Computed values

crystal, space group, case, measured, method, remark, result
BeSiF6, R-3, temperature: 300, -, "Boltzmann equation in PET-MAD, on a structure that the potential relaxed and DFT didn't", -, share of the lattice thermal conductivity that is tunnelling between modes at 300 K by the Boltzmann equation in a learned potential 17.32 %; share of the heat-carrying phonons' scattering that is by four-phonon collisions at 300 K by the Boltzmann equation in a learned potential 10.7 %; free path beyond which half of the heat is carried at 300 K by the Boltzmann equation in a learned potential 4.5 nm; lattice thermal conductivity along a at 300 K by the Boltzmann equation in a learned potential 4.48 W/(m K); lattice thermal conductivity along b at 300 K by the Boltzmann equation in a learned potential 4.48 W/(m K); lattice thermal conductivity along c at 300 K by the Boltzmann equation in a learned potential 6.08 W/(m K)
V2O5, #12, -, "V2O5 (shcherbinaite, Pmmn): density 3.36 g/cm³ (synthetic)", r²SCAN+U, -, density 3.38 g/cm³; energy above competing phases 11 meV/atom
MgCoCrO4, Imma, temperature: 300, -, Boltzmann equation in r²SCAN+U, without scattering by spins, mean lattice thermal conductivity in r2SCAN+U at 300 K 53.5 W/(m K); lattice thermal conductivity in its worst direction at 300 K by the Boltzmann equation in r2SCAN+U 52.58 W/(m K); ratio of the best direction's lattice thermal conductivity to the worst's at 300 K by the Boltzmann equation in r2SCAN+U 1.05
Ti2Mg2KrF14, #2, -, -, r2SCAN meta-GGA, -, Debye mean of the sound speeds 2.41 km/s; highest sound speed in any direction 5.63 km/s; lowest sound speed in any direction 1.35 km/s; acoustic impedance of a polycrystal 10.4 MRayl; least lattice thermal conductivity at 300 K by Cahill's model 0.70 W/(m K)
Be3AlPSe3, Pmc21, -, -, "MPB, on r²SCAN with the gap of HSE06", -, least pitch of two waveguides at 450 nm 486 nm
Al3SnGeSb3, R3m, temperature: 300, -, r²SCAN+rVV10, -, lattice thermal conductivity in its best direction at 300 K by the Boltzmann equation in r2SCAN 39.47 W/(m K); mean lattice thermal conductivity with one isotope of each element at 300 K by the Boltzmann equation in r2SCAN 36.58 W/(m K); share of the heat-carrying phonons' scattering that is by four-phonon collisions at 300 K by the Boltzmann equation in r2SCAN 19.9 %; free path beyond which half of the heat is carried at 300 K by the Boltzmann equation in r2SCAN 518.7 nm; lattice thermal conductivity along a at 300 K by the Boltzmann equation in r2SCAN 39.47 W/(m K); lattice thermal conductivity along b at 300 K by the Boltzmann equation in r2SCAN 39.47 W/(m K)
Ni11GaGe6O24, P-3m1, -, -, r2SCAN meta-GGA, the magnetic order is undecided, net moment 0.51 μB per atom
PdSiSe, #198, -, -, r²SCAN+rVV10, -, net moment 0.00 μB per atom
Pb2Sb2O7, #46, temperature: 300, -, "Boltzmann equation in PET-MAD, on a structure that the potential relaxed and DFT didn't", -, share of the lattice thermal conductivity that is tunnelling between modes at 300 K by the Boltzmann equation in a learned potential 36.98 %; share of the heat-carrying phonons' scattering that is by four-phonon collisions at 300 K by the Boltzmann equation in a learned potential 12.8 %; free path beyond which half of the heat is carried at 300 K by the Boltzmann equation in a learned potential 1.9 nm; lattice thermal conductivity along a at 300 K by the Boltzmann equation in a learned potential 1.55 W/(m K); lattice thermal conductivity along b at 300 K by the Boltzmann equation in a learned potential 1.49 W/(m K); lattice thermal conductivity along c at 300 K by the Boltzmann equation in a learned potential 1.41 W/(m K)
In3GeO6, #206, -, -, r2SCAN meta-GGA, -, contrast of the reflectance between polarisations at 633 nm 0 points; mean ε2 of the transitions between bands from 800 to 2500 nm 1.0; mean absorption of a small sphere in water from 700 to 1350 nm 38.9 μm² per μm³; mean absorption of a small sphere in water from 400 to 700 nm 3.5 μm² per μm³
SnSeS, #160, -, -, "r²SCAN with the gap of HSE06, with independent particles", -, highest principal long-wave refractive index 2.83; energy of the single oscillator that stands for its dispersion 5.1 eV
TbPoF, #198, -, -, DD-r²SCANH, 4f levels left out, excess of the least direct gap over the band gap by DD-r2SCANH 0.00 eV
CuNi2CoSi4, #166, -, -, DFT (PBEsol), -, bulk modulus 189 GPa
WC-type ZrS, -, -, -, r2SCAN meta-GGA, -, width of the hyperbolic range of photon energy 0.00 eV; chroma C* 2; lightness L* 75; redness a* 2; yellowness b* 2; share of sunlight that a flat surface absorbs 52 %
GaZnAsS, #160, -, -, HSE06 hybrid DFT, -, energy of formation -0.67 eV per atom
Ba2Ca2Zn3As3F5, P4/nmm, -, -, HSE06 with independent particles, -, electronic permittivity by independent particles on HSE06's bands 6.94; absorption coefficient at 193 nm on HSE06's bands 130.10 per μm
Ag2BiNi2As3O12(110) surface, #142, -, -, r²SCAN+U, -, surface energy 1.47 J/m²
zincblende BeS, #216, temperature: 300, -, HSE06 hybrid DFT, -, lattice thermal conductivity along c at 300 K by the Boltzmann equation in HSE06 168.82 W/(m K)
ZrHfN(100) surface, #65, -, -, r2SCAN meta-GGA, -, surface energy 2.26 J/m²
Pd5Ni4, #139, -, -, r2SCAN meta-GGA, -, density 10.74 g/cm³; energy above competing phases 50 meV/atom; cohesive energy 4.31 eV/atom; states at Fermi level 1.21 per eV per atom
Y2LiS3, #12, -, -, r2SCAN meta-GGA, -, shear modulus 45 GPa; Young's modulus 111 GPa
Sr6PbFe4O10Br4Cl2, P-4m2, (100) surface, -, r²SCAN+U, -, surface energy 0.74 J/m²
Be2Ni3Si, #164, -, -, r2SCAN meta-GGA, -, shear modulus 76 GPa; Young's modulus 203 GPa
In9Cu3Se14, #1, -, -, r2SCAN meta-GGA, -, density 5.26 g/cm³; energy above competing phases 36 meV/atom; cohesive energy 3.24 eV/atom